Calculated properties

We ran ωB97X-D3(BJ) on vapor-phase SiF₂ insertion into a bond of SiH₃N(CH₃)₂ producing CH₃N(CH₃)SiH₂SiHF₂ and found that its Si–H distance in the product (broken bond) is 3.33 Å, its Mayer bond index for the cleaved Si-H bond in the product is 0.00, its Si-Si distance (new bond in the product) is 2.34 Å, its Si-Si Mayer bond order (new bond in the product) is 0.91, its distance between the newly bonded Si and H atoms in the product is 1.48 Å and its Mayer bond order (MBO) of the newly formed Si–H bond in the product is 0.93. We ran ωB97X-D3(BJ) on the homogeneous gas-phase protolytic reaction between SiHCl₃ and N₂H₄ producing SiCl₃NHNH₂ and H₂ and found that its r(Si–H) of the reacting bond in the first reactant is 1.47 Å, its Mayer bond order (MBO) of the reactive Si–H bond in the first reactant is 0.94, its Si partial charge in the first reactant (Hirshfeld scheme) is 0.35 e, its H–N interatomic distance for the bond undergoing reaction in the second reactant is 1.02 Å and its Mayer's bond order for the reacting hydrogen-nitrogen bond in the second-listed reactant is 0.99. We ran ωB97X-D3(BJ) on the gas-phase adduct of NiCl₂ with SiH₄ preceding oxidative addition to form NiH(SiH₃)Cl₂ (triplet state) and found that its length of the Si–H bond that is cleaved in the reaction is 1.53 Å, its Mayer bond order of the Si–H bond broken in the reaction is 0.68, its nickel–silicon distance for the bond that the reaction forms is 2.74 Å, its Mayer bond order of the Ni–Si bond formed in the reaction is 0.24, its nickel–hydrogen distance for the bond that the reaction forms is 1.78 Å and its Mayer bond order of the Ni–H bond formed in the reaction is 0.28. When gaseous SiH2(SH) (name: dihydrido(sulfanyl)silicon) is calculated with ωB97X-D3(BJ), the Si(center)–H(ligand) distance is 1.485 Å, the Si–S separation is 2.127 Å, the ∠H–Si–H is 111 degrees, the θ_min(H–Si–S) is 105 degrees and the largest H–Si–S bond angle is 111 degrees. When the intermediate in the aqueous oxidation of the Si-H bond of Si(OSiH3)3-H (a cluster model of silicon's native oxide) by H2O2 with HF (3 further explicit waters, etchant at 1 mol/L, its parts already together, multistep oxidation; at this point: adduct) is calculated with B3LYP-D4/C-PCM, the silicon–hydrogen separation along the bond to the leaving group is 1.481 Å. We ran B3LYP-D4/C-PCM on the second transition state in the aqueous cleavage of the Si-H bond of SiH(SiH3)2-H (a cluster model of silicon) by F⁻ (1 further explicit water, etchant at 1 mol/L, associative path; at this point: Si-H breaks and H transfer) and found that its silicon–hydrogen separation along the bond to the leaving group is 2.447 Å and its imaginary-mode frequency ν_i (magnitude) is 488 1/cm. When the first transition state in the aqueous cleavage of the Si-H bond of SiH-H on an edge of a ten-atom cage cut from silicon and capped with H, as on a (100) face (a cluster model of silicon) by HF2⁻ (3 further explicit waters, etchant at 1 mol/L, associative path; at this point: Si-F forms) is calculated with B3LYP-D4/C-PCM (remark: a structure keeps a stray imaginary mode; the vibrations don't confirm a saddle), the silicon–hydrogen separation along the bond to the leaving group is 1.550 Å, the imaginary-mode frequency ν_i (magnitude) is 19 1/cm, the Si-F distance (forming bond) is 2.025 Å and the bond angle between the attacking and departing groups is 178 degrees. When the SiHCl₃ + CH₃OH → SiCl₃OCH₃ + H₂ protolysis transition state in the gas phase (on the singlet potential energy surface) is calculated with ωB97X-D3(BJ), the breaking silicon–hydrogen bond distance is 1.69 Å, the Si–H Mayer BO (bond being broken) is 0.57, the breaking hydrogen–oxygen bond distance is 1.15 Å, the H–O Mayer BO (bond being broken) is 0.47, the Si-O distance (forming bond) is 1.78 Å and the MBO(Si···O) for the bond being formed is 0.80.